In-Ga-Zn oxide (amorphous, 1:1:4 metal atomic ratio), O atom (bonded to 1 In and 3 Zn; 3.62 Å from the defect) at an O vacancy (charge 0; the missing O was bonded to 1 Ga and 3 Zn; nearest metals Zn at 1.5 Å, Ga at 1.6 Å, Zn at 2.2 Å, Zn at 2.6 Å and Zn at 2.8 Å) | r²SCAN (remark: not checked against measurements; a learned potential made the glass; includes a lasting rearrangement of the glass; with the core hole its sign may differ) | O 1s binding energy shift in the initial-state approximation, relative to the O mean in the pristine film -0.12 eV | initial-state ΔBE(O 1s) vs. the same atom without the defect 0.20 eV
In-Ga-Zn oxide (amorphous, 2:1:1 metal atomic ratio), O atom (bonded to 1 In, 1 Ga and 2 Zn; to 1 In and 2 Zn without the defect; 3.82 Å from the defect) at interstitial H (charge -1; as H on metal; nearest metals Zn at 1.6 Å, In at 1.8 Å, In at 3.2 Å, In at 3.4 Å and Ga at 3.5 Å) | r²SCAN (remark: not checked against measurements; a learned potential made the glass; usually not the lowest form at this charge; includes a lasting rearrangement of the glass; without the cell's charged background, about 0.2 eV higher per unit of positive charge; with the core hole its sign may differ) | O 1s binding energy shift in the initial-state approximation, relative to the O mean in the pristine film -0.21 eV | initial-state ΔBE(O 1s) vs. the same atom without the defect 0.30 eV
amorphous In-Ga-Zn oxide (In:Ga:Zn = 1:3:2), O atom (neighbours Ga at 1.83 Å (which has 4 O), Ga at 1.87 Å (4 O), In at 2.30 Å (6 O)), defect-free, quenched sample 3 | r²SCAN (remark: not checked against measurements; a learned potential made the glass) | O 1s binding energy shift in the initial-state approximation, relative to the O mean in the pristine film 0.00 eV
In-Ga-Zn oxide (amorphous, 3:1:2 metal atomic ratio), O atom (bonded to 2 Ga and 2 Zn; 3.58 Å from the defect) at interstitial H (charge +1; as a hydroxyl; nearest metals Zn at 2.5 Å, In at 2.7 Å, Ga at 2.8 Å, Ga at 3.0 Å and In at 3.1 Å) | r²SCAN (remark: not checked against measurements; a learned potential made the glass; the structure isn't a minimum in HSE06; without the cell's charged background, about 0.2 eV higher per unit of positive charge; with the core hole its sign may differ) | O 1s binding energy shift in the initial-state approximation, relative to the O mean in the pristine film 1.08 eV | initial-state ΔBE(O 1s) vs. the same atom without the defect 0.47 eV
amorphous In-Ga-Zn oxide (In:Ga:Zn = 2:2:1), O atom (bonded to 2 In, 1 Ga and 1 Zn; 2.66 Å from the defect) at interstitial H (charge -1; as a hydroxyl; nearest metals Ga at 2.4 Å, Zn at 2.6 Å, Zn at 2.6 Å, In at 2.8 Å and Ga at 2.9 Å) | r²SCAN (remark: not checked against measurements; a learned potential made the glass; it may ionize in a larger cell; metals trap two of the electrons, and in HSE06 such forms are almost never as stable as charge +1; without the cell's charged background, about 0.2 eV higher per unit of positive charge; with the core hole its sign may differ) | O 1s binding energy shift in the initial-state approximation, relative to the O mean in the pristine film -0.09 eV | initial-state ΔBE(O 1s) vs. the same atom without the defect -0.34 eV
InGaZnO4 quenched into the amorphous state at 3 K ps⁻¹, O atom (bonded to 1 In, 1 Ga and 2 Zn; 3.78 Å from the defect) at an O vacancy holding one H (charge -1; as H on metal; the missing O was bonded to 1 In, 1 Ga and 2 Zn; nearest metals Ga at 1.7 Å, Zn at 1.9 Å, In at 2.4 Å, Zn at 2.5 Å and Ga at 3.5 Å) | r²SCAN (remark: not checked against measurements; a learned potential made the glass; it may ionize in a larger cell; metals trap two of the electrons, and in HSE06 such forms are almost never as stable as charge +1; without the cell's charged background, about 0.2 eV higher per unit of positive charge; with the core hole its sign may differ) | O 1s binding energy shift in the initial-state approximation, relative to the O mean in the pristine film -0.33 eV | initial-state ΔBE(O 1s) vs. the same atom without the defect -0.30 eV
In-Ga-Zn oxide (amorphous, 3:1:1 metal atomic ratio), O atom (bonded to 1 In and 3 Zn; 2.67 Å from the defect) at an O vacancy (charge +2; the missing O was bonded to 1 In and 3 Zn; nearest metals Zn at 2.2 Å, Zn at 2.6 Å, In at 2.7 Å, Zn at 2.7 Å and Zn at 3.3 Å) | r²SCAN (remark: not checked against measurements; a learned potential made the glass; without the cell's charged background, about 0.2 eV higher per unit of positive charge; with the core hole its sign may differ) | O 1s binding energy shift in the initial-state approximation, relative to the O mean in the pristine film 0.15 eV | initial-state ΔBE(O 1s) vs. the same atom without the defect 0.33 eV
amorphous In-Ga-Zn oxide (In:Ga:Zn = 1:3:6), O atom (bonded to 1 In, 1 Ga and 2 Zn; 3.83 Å from the defect) at an O vacancy (charge 0; the missing O was bonded to 1 In, 2 Ga and 1 Zn; nearest metals Ga at 1.7 Å, Ga at 1.7 Å, Zn at 1.8 Å, In at 2.7 Å and Ga at 3.2 Å) | r²SCAN (remark: not checked against measurements; a learned potential made the glass; with the core hole its sign may differ) | O 1s binding energy shift in the initial-state approximation, relative to the O mean in the pristine film 0.23 eV | initial-state ΔBE(O 1s) vs. the same atom without the defect 0.03 eV
a-InGaO (In:Ga = 1:2), O atom (bonded to 1 In and 2 Ga; 2.72 Å from the defect) at an O vacancy holding two H (charge +2; as one H on metal and a hydroxyl; the missing O was bonded to 1 In and 2 Ga; nearest metals Ga at 1.8 Å, In at 2.1 Å, Ga at 2.2 Å, In at 3.3 Å and Ga at 3.6 Å) | r²SCAN (remark: not checked against measurements; a learned potential made the glass; the structure isn't a minimum in HSE06; without the cell's charged background, about 0.2 eV higher per unit of positive charge; with the core hole its sign may differ) | O 1s binding energy shift in the initial-state approximation, relative to the O mean in the pristine film -0.48 eV | initial-state ΔBE(O 1s) vs. the same atom without the defect 0.41 eV
In-Ga-Zn oxide (amorphous, 1:1:2 metal atomic ratio), O atom (bonded to 2 In and 2 Zn; 3.69 Å from the defect) at interstitial H (charge +1; as a hydroxyl; nearest metals Zn at 2.3 Å, In at 2.6 Å, In at 2.8 Å, Ga at 2.8 Å and Zn at 3.3 Å) | r²SCAN (remark: not checked against measurements; a learned potential made the glass; without the cell's charged background, about 0.2 eV higher per unit of positive charge; with the core hole its sign may differ) | O 1s binding energy shift in the initial-state approximation, relative to the O mean in the pristine film 0.12 eV | initial-state ΔBE(O 1s) vs. the same atom without the defect 0.13 eV
a-InZnO (In:Zn = 2:1), O atom (bonded to 3 In and 1 Zn; 2.18 Å from the defect) at interstitial H (charge -1; as a hydroxyl; nearest metals Zn at 2.6 Å, In at 2.7 Å, In at 2.8 Å, Zn at 2.9 Å and In at 3.1 Å) | r²SCAN (remark: not checked against measurements; a learned potential made the glass; it may ionize in a larger cell; metals trap two of the electrons, and in HSE06 such forms are almost never as stable as charge +1; without the cell's charged background, about 0.2 eV higher per unit of positive charge; with the core hole its sign may differ) | O 1s binding energy shift in the initial-state approximation, relative to the O mean in the pristine film -0.31 eV | initial-state ΔBE(O 1s) vs. the same atom without the defect -0.10 eV
In-Ga-Zn oxide (amorphous, 4:2:3 metal atomic ratio), O atom (bonded to 1 In, 1 Ga and 2 Zn; 3.80 Å from the defect) at interstitial H (charge +1; as a hydroxyl; nearest metals Ga at 2.4 Å, Zn at 2.5 Å, In at 2.5 Å, Zn at 2.7 Å and In at 2.7 Å) | r²SCAN (remark: not checked against measurements; a learned potential made the glass; without the cell's charged background, about 0.2 eV higher per unit of positive charge; with the core hole its sign may differ) | O 1s binding energy shift in the initial-state approximation, relative to the O mean in the pristine film 0.66 eV | initial-state ΔBE(O 1s) vs. the same atom without the defect 0.17 eV
amorphous In-Ga-Zn oxide (In:Ga:Zn = 10:1:1), O atom (bonded to 2 In and 1 Ga; 2.92 Å from the defect) at an O vacancy holding one H (charge +1; as H on metal; the missing O was bonded to 3 In; nearest metals In at 1.8 Å, In at 2.2 Å, In at 2.3 Å, In at 3.2 Å and In at 3.6 Å) | r²SCAN (remark: not checked against measurements; a learned potential made the glass; without the cell's charged background, about 0.2 eV higher per unit of positive charge; with the core hole its sign may differ) | O 1s binding energy shift in the initial-state approximation, relative to the O mean in the pristine film 0.12 eV | initial-state ΔBE(O 1s) vs. the same atom without the defect 0.21 eV
In-Ga-Zn oxide (amorphous, 1:2:1 metal atomic ratio), O atom (bonded to 2 In and 1 Ga; 3.38 Å from the defect) at an O vacancy (charge +2; the missing O was bonded to 1 In and 2 Ga; nearest metals In at 1.8 Å, Ga at 1.9 Å, Ga at 2.2 Å, Ga at 3.5 Å and Zn at 3.7 Å) | r²SCAN (remark: not checked against measurements; a learned potential made the glass; includes a lasting rearrangement of the glass; without the cell's charged background, about 0.2 eV higher per unit of positive charge; with the core hole its sign may differ) | O 1s binding energy shift in the initial-state approximation, relative to the O mean in the pristine film -0.73 eV | initial-state ΔBE(O 1s) vs. the same atom without the defect -0.39 eV
In-Ga-Zn oxide (amorphous, 5:1:6 metal atomic ratio), O atom (neighbours Zn at 1.96 Å (which has 4 O), Ga at 1.99 Å (3 O), Zn at 2.00 Å (4 O), Zn at 2.09 Å (4 O); 3.05 Å from the defect) at an O vacancy (charge 0; the missing O was bonded to 1 In, 1 Ga and 1 Zn; nearest metals Ga at 1.5 Å, Zn at 1.7 Å, In at 2.4 Å, Zn at 3.2 Å and In at 3.7 Å) | r²SCAN (remark: not checked against measurements; a learned potential made the glass; with the core hole its sign may differ) | O 1s binding energy shift in the initial-state approximation, relative to the O mean in the pristine film 0.36 eV | initial-state ΔBE(O 1s) vs. the same atom without the defect -0.42 eV
a-GaZnO (Ga:Zn = 1:2), O atom (bonded to 1 Ga and 2 Zn; 2.95 Å from the defect) at interstitial H (charge +1; as a hydroxyl; nearest metals Zn at 2.3 Å, Ga at 2.4 Å, Ga at 2.8 Å, Zn at 3.0 Å and Zn at 3.1 Å) | r²SCAN (remark: not checked against measurements; a learned potential made the glass; includes a lasting rearrangement of the glass; without the cell's charged background, about 0.2 eV higher per unit of positive charge; with the core hole its sign may differ) | O 1s binding energy shift in the initial-state approximation, relative to the O mean in the pristine film -0.43 eV | initial-state ΔBE(O 1s) vs. the same atom without the defect 0.17 eV
amorphous In-Ga-Zn oxide (In:Ga:Zn = 3:2:1), O atom (bonded to 1 In, 1 Ga and 1 Zn; to 2 In, 1 Ga and 1 Zn without the defect; 3.60 Å from the defect) at interstitial H (charge -1; as a hydroxyl; nearest metals Zn at 2.6 Å, Ga at 2.6 Å, In at 2.8 Å, Ga at 2.9 Å and Zn at 3.3 Å) | r²SCAN (remark: not checked against measurements; a learned potential made the glass; metals trap two of the electrons, and in HSE06 such forms are almost never as stable as charge +1; includes a lasting rearrangement of the glass; without the cell's charged background, about 0.2 eV higher per unit of positive charge; with the core hole its sign may differ) | O 1s binding energy shift in the initial-state approximation, relative to the O mean in the pristine film -0.32 eV | initial-state ΔBE(O 1s) vs. the same atom without the defect -0.79 eV
a-InGaO (In:Ga = 2:1), O atom (bonded to 2 In and 2 Ga; 3.48 Å from the defect) at interstitial H (charge +1; as a hydroxyl; nearest metals Ga at 2.4 Å, In at 2.4 Å, Ga at 2.6 Å, Ga at 2.6 Å and In at 2.8 Å) | r²SCAN (remark: not checked against measurements; a learned potential made the glass; includes a lasting rearrangement of the glass; without the cell's charged background, about 0.2 eV higher per unit of positive charge; with the core hole its sign may differ) | O 1s binding energy shift in the initial-state approximation, relative to the O mean in the pristine film 0.60 eV | initial-state ΔBE(O 1s) vs. the same atom without the defect -0.29 eV
monoclinic HfO2(010) between W(110) electrodes, model's only O atom bonded to two W and one Hf in the monoclinic HfO2(010) in a stack | PBEsol on r²SCAN geometries (remark: atoms' shifts narrowly missed their lab check; one small model of the interface; the shift's zero is unsure by a few tenths of an eV) | initial-state O 1s binding-energy shift (relative to the mean line 3 to 5.5 Å from the metal in the monoclinic HfO2(010)) 0.39 eV
a-InZnO (In:Zn = 1:1), O atom (bonded to 1 In and 3 Zn; 3.14 Å from the defect) at interstitial H (charge -1; as H on metal; nearest metals Zn at 1.7 Å, Zn at 1.8 Å, In at 2.8 Å, Zn at 2.9 Å and Zn at 3.1 Å) | r²SCAN (remark: not checked against measurements; a learned potential made the glass; usually not the lowest form at this charge; without the cell's charged background, about 0.2 eV higher per unit of positive charge; with the core hole its sign may differ) | O 1s binding energy shift in the initial-state approximation, relative to the O mean in the pristine film 0.01 eV | initial-state ΔBE(O 1s) vs. the same atom without the defect -0.13 eV
amorphous In2O3, O atom (bonded to 4 In; 2.48 Å from the defect) at an O vacancy (charge +2; the missing O was bonded to 4 In; nearest metals In at 2.0 Å, In at 2.4 Å, In at 2.5 Å, In at 2.7 Å and In at 3.2 Å) | r²SCAN (remark: not checked against measurements; a learned potential made the glass; includes a lasting rearrangement of the glass; without the cell's charged background, about 0.2 eV higher per unit of positive charge; with the core hole its sign may differ) | O 1s binding energy shift in the initial-state approximation, relative to the O mean in the pristine film 0.44 eV | initial-state ΔBE(O 1s) vs. the same atom without the defect 0.73 eV
amorphous Ga-Zn oxide (Ga:Zn = 2:1), O atom (bonded to 2 Ga and 1 Zn; 2.64 Å from the defect) at an O vacancy holding one H (charge +1; as H on metal; the missing O was bonded to 3 Ga; nearest metals Ga at 1.9 Å, Ga at 2.4 Å, Ga at 2.6 Å, Ga at 3.0 Å and Zn at 3.3 Å) | r²SCAN (remark: not checked against measurements; a learned potential made the glass; includes a lasting rearrangement of the glass; without the cell's charged background, about 0.2 eV higher per unit of positive charge; with the core hole its sign may differ) | O 1s binding energy shift in the initial-state approximation, relative to the O mean in the pristine film -0.31 eV | initial-state ΔBE(O 1s) vs. the same atom without the defect -0.27 eV
Ga2O3 (amorphous), O atom (bonded to 3 Ga; 2.62 Å from the defect) at interstitial H (charge +1; as a hydroxyl; nearest metals Ga at 2.2 Å, Ga at 2.3 Å, Ga at 2.6 Å, Ga at 2.9 Å and Ga at 2.9 Å) | r²SCAN (remark: not checked against measurements; a learned potential made the glass; includes a lasting rearrangement of the glass; without the cell's charged background, about 0.2 eV higher per unit of positive charge; with the core hole its sign may differ) | O 1s binding energy shift in the initial-state approximation, relative to the O mean in the pristine film -0.22 eV | initial-state ΔBE(O 1s) vs. the same atom without the defect 0.20 eV